DFT results

LaIrZn₂ (space group #160) by r2SCAN → DOS at EF with SOC 0.61 per eV per atom, E_coh (SOC) 3.78 eV atom⁻¹
TaSb2 (space group C2/m) by r2SCAN → DOS at EF with SOC 0.11 per eV per atom
Sc₃IBr₇ (space group #8) by r2SCAN+rVV10 → DOS at EF with SOC 0.40 per eV per atom
Ag₅Au₅In (space group #2) by r2SCAN → DOS at EF with SOC 0.28 per eV per atom
Sr₄IrZn₃ (space group #25) by r2SCAN → DOS at EF with SOC 0.64 per eV per atom
Ba₅InI₄ (space group #87) by r2SCAN+rVV10 → DOS at EF with SOC 0.33 per eV per atom
La₂Pt₄Al₃ (space group #64) by r2SCAN → DOS at EF with SOC 0.46 per eV per atom, E_coh (SOC) 5.48 eV atom⁻¹
LaNi₂Sn (space group #62) by r2SCAN → DOS at EF with SOC 0.38 per eV per atom
CaPd₆Sn₆ (space group #71) by r2SCAN → DOS at EF with SOC 0.43 per eV per atom
AuHf₄N₂S (space group #187) by r2SCAN → DOS at EF with SOC 0.35 per eV per atom
Sr₂AuZn₂ (space group #12) by r2SCAN → DOS at EF with SOC 0.56 per eV per atom
MgPtIn₄ (space group #140) by r2SCAN → DOS at EF with SOC 0.36 per eV per atom
Sr₂Au₄InAl₃ (space group #115) by r2SCAN → DOS at EF with SOC 0.42 per eV per atom
BaZr₂Bi₂ (space group #139) by r2SCAN+rVV10 → DOS at EF with SOC 0.61 per eV per atom
Hf₂CoCuSn₂ (space group #156) by r2SCAN → DOS at EF with SOC 0.12 per eV per atom
Ca₂Pd₄CuSb₃ (space group #115) by r2SCAN → DOS at EF with SOC 0.44 per eV per atom
Co₂IrSb₆ (space group #162) by r2SCAN → DOS at EF with SOC 0.49 per eV per atom
BaPt2Si2 (space group C2/m) by r2SCAN → DOS at EF with SOC 0.28 per eV per atom
La₂Rh₃CuSn₄ (space group #115) by r2SCAN → DOS at EF with SOC 0.67 per eV per atom
Sr₃Pt₄Sb₄ (space group #71) by r2SCAN+rVV10 → DOS at EF with SOC 0.46 per eV per atom
Y₃Mg₃IrCu₂ (space group #189) by r2SCAN → DOS at EF with SOC 0.85 per eV per atom, E_coh (SOC) 3.85 eV atom⁻¹
MnCoSn₄ (space group #97) by r2SCAN → DOS at EF with SOC 0.26 per eV per atom
ZnAlSn (space group #129) by r2SCAN → DOS at EF with SOC 0.39 per eV per atom
Sc₈BiSb₅ (space group #82) by r2SCAN → DOS at EF with SOC 0.34 per eV per atom
Au₂Al (space group #62) by r2SCAN → DOS at EF with SOC 0.21 per eV per atom
Ag₂PbAuCl₈ (space group #10) by r2SCAN+rVV10 → DOS at EF with SOC 0.31 per eV per atom
HfNb₂Te₄Se₂ (space group #156) by r2SCAN+rVV10 → DOS at EF with SOC 0.27 per eV per atom
Ru₂Ir (space group #12) by r2SCAN → DOS at EF with SOC 0.79 per eV per atom, E_coh (SOC) 6.25 eV atom⁻¹
Y4GaTe3 (space group P2/c) by r2SCAN+rVV10 → DOS at EF with SOC 0.30 per eV per atom
Mg₂Sn₃ (space group #74) by r2SCAN → DOS at EF with SOC 0.39 per eV per atom
TlAuSnTe2 (space group P2/c) by r2SCAN+rVV10 → DOS at EF with SOC 0.07 per eV per atom
SrY₆Te₈ (space group #225) by r2SCAN+rVV10 → DOS at EF with SOC 0.33 per eV per atom